Computed values

HSE06+D3(BJ) gives monoclinic Sn$_3$S$_4$Se$_2$ in No. 8 a reciprocal of the direction-averaged inverse hole effective mass of 1.401 m0. optB88-vdW gives NaLiZnGeSe4 in Pc (remark: doubtful) a reciprocal of the direction-averaged inverse hole effective mass of 0.594 m0. r2SCAN+SOC predicts that rhombohedral BeCd$_2$ZnTe$_4$ in No. 160 has a reciprocal of the direction-averaged inverse hole effective mass of 0.225 m0. PBEsol gives trigonal Ba$_2$BO$_3$Br in No. 164 a reciprocal of the direction-averaged inverse hole effective mass of 1.636 m0, an isotropic shear modulus μ (Hill approximation) of 21.57 GPa, a modulus of elasticity (Hill average) of 56.45 GPa, a single-crystal elastic constant C11 of 103.7 GPa, a single-crystal elastic constant C12 of 45.59 GPa and a single-crystal elastic constant C13 of 25.22 GPa. MGGAC predicts that rhombohedral Y$_2$Sc$_2$AlN$_5$ in No. 166 has a reciprocal of the direction-averaged inverse hole effective mass of 0.438 m0. PBEsol predicts that triclinic NaHgBiBr$_3$Cl$_3$ in No. 1 has a reciprocal of the direction-averaged inverse hole effective mass of 1.871 m0, an isotropic shear modulus μ (Hill approximation) of 4.61 GPa, a modulus of elasticity (Hill average) of 12.02 GPa, a ν (Hill average) of 0.305, an aggregate compressional wave velocity V$_P$ of 1.923 km/s and a polycrystalline shear wave velocity of 1.018 km/s. LDA predicts that BeHgS2 in R3m has a reciprocal of the direction-averaged inverse hole effective mass of 0.313 m0. PBEsol+D3(BJ) predicts that orthorhombic Ga$_5$AlP$_4$Sb$_2$ in No. 25 has a reciprocal of the direction-averaged inverse hole effective mass of 0.237 m0. r2SCAN gives rhombohedral CaY$_2$GeO$_6$ in No. 148 a reciprocal of the direction-averaged inverse hole effective mass of 1.642 m0. r2SCAN gives triclinic Mg$_2$Be$_4$SeS$_5$ in No. 1 a reciprocal of the direction-averaged inverse hole effective mass of 0.613 m0, a highest Γ-point phonon frequency of the simulation cell of 559.8 1/cm and a MgBe$_2$Se$_3$–MgBe$_2$S$_3$ mixing energy (Cc endmembers as reference) of 3.578 meV/atom. HSEsol predicts that monoclinic InAl$_7$N$_5$P$_3$ in No. 6 has a reciprocal of the direction-averaged inverse hole effective mass of 0.463 m0. r2SCAN predicts that tetragonal BaPbMo$_2$O$_8$ in No. 82 has a reciprocal of the direction-averaged inverse hole effective mass of 2.534 m0, a highest Γ-point phonon frequency of the simulation cell of 901.1 1/cm and a PbMoO$_4$–BaMoO$_4$ mixing energy (I41/a endmembers as reference) of 6.391 meV/atom. r2SCAN predicts that tetragonal PbHg$_3$S$_4$ in No. 121 has a reciprocal of the direction-averaged inverse hole effective mass of 1.145 m0. v2-sregTM gives monoclinic Au$_2$CdSiSe$_2$STe in No. 8 a reciprocal of the direction-averaged inverse hole effective mass of 0.439 m0. PBEsol gives hexagonal CaHgO$_2$ in No. 194 a reciprocal of the direction-averaged inverse hole effective mass of 1.171 m0, an isotropic shear modulus μ (Hill approximation) of 18.20 GPa, a modulus of elasticity (Hill average) of 50.53 GPa, a single-crystal elastic constant C11 of 95.77 GPa and a single-crystal elastic constant C12 of 38.60 GPa. OFR2 gives orthorhombic Cd$_3$MgSeTe$_3$ in No. 25 a reciprocal of the direction-averaged inverse hole effective mass of 0.271 m0. PBEsol predicts that Cs4H4Se3S in Cm has a reciprocal of the direction-averaged inverse hole effective mass of 0.943 m0, a highest Γ-point phonon frequency of the simulation cell of 2568 1/cm and a CsHS–CsHSe mixing energy (P21/m endmembers as reference) of 1.471 meV/atom. AM05+U predicts that trigonal SrHfAs$_2$O$_8$ in No. 164 has a reciprocal of the direction-averaged inverse hole effective mass of 2.251 m0. r2SCAN gives monoclinic K$_3$NaSe$_4$O$_{10}$ in No. 6 (remark: doubtful) a reciprocal of the direction-averaged inverse hole effective mass of 5.516 m0. r2SCAN predicts that monoclinic Cs$_2$KInCl$_4$ in No. 10 (remark: doubtful) has a reciprocal of the direction-averaged inverse hole effective mass of 1.498 m0. LDA predicts that orthorhombic BaMgC$_4$ in No. 65 (remark: doubtful) has a reciprocal of the direction-averaged inverse hole effective mass of 1.311 m0. PBEsol gives rhombohedral ScAgSSe in No. 160 a reciprocal of the direction-averaged inverse hole effective mass of 0.360 m0, an isotropic shear modulus μ (Hill approximation) of 20.48 GPa, a modulus of elasticity (Hill average) of 56.22 GPa, a single-crystal elastic constant C11 of 100.3 GPa and a single-crystal elastic constant C12 of 45.10 GPa. r2SCAN gives rhombohedral CsRbS in No. 166 (remark: doubtful) a reciprocal of the direction-averaged inverse hole effective mass of 2.778 m0. r2SCAN gives monoclinic Na$_2$CaSnSTe$_3$ in No. 8 (remark: doubtful) a reciprocal of the direction-averaged inverse hole effective mass of 1.052 m0. PBEsol predicts that trigonal CsYBiH in No. 156 (remark: doubtful) has a reciprocal of the direction-averaged inverse hole effective mass of 1.133 m0. MGGAC gives MgZn2STeSe in No. 5 a reciprocal of the direction-averaged inverse hole effective mass of 0.511 m0. HSE06 gives monoclinic Fr$_2$Ag$_3$I$_2$Br$_3$ in No. 12 (remark: doubtful) a reciprocal of the direction-averaged inverse hole effective mass of 5.829 m0. PBEsol predicts that orthorhombic ScZnGaO$_4$ in No. 74 has a reciprocal of the direction-averaged inverse hole effective mass of 1.315 m0, an isotropic shear modulus μ (Hill approximation) of 73.24 GPa, a modulus of elasticity (Hill average) of 192.1 GPa, a ν (Hill average) of 0.312 and an aggregate compressional wave velocity V$_P$ of 7.149 km/s. PBEsol predicts that Rb2AgNbO4 in I-4 has a reciprocal of the direction-averaged inverse hole effective mass of 3.736 m0 and a highest Γ-point phonon frequency of the simulation cell of 788.5 1/cm. HSE06 gives rhombohedral CsYIn$_2$Cl$_6$ in No. 146 a reciprocal of the direction-averaged inverse hole effective mass of 1.589 m0, a single-crystal elastic constant C11 of 16.62 GPa, a single-crystal elastic constant C12 of 14.82 GPa, a single-crystal elastic constant C13 of 8.00 GPa, a single-crystal elastic constant C33 of 11.46 GPa and a single-crystal elastic constant C44 of 4.00 GPa. r2SCAN gives monoclinic NaAl$_2$S$_3$I in No. 8 (remark: doubtful) a reciprocal of the direction-averaged inverse hole effective mass of 0.767 m0. r2SCAN+D3(BJ)-ATM predicts that orthorhombic Ba$_2$SrO$_3$ in No. 71 (remark: doubtful) has a reciprocal of the direction-averaged inverse hole effective mass of 0.978 m0.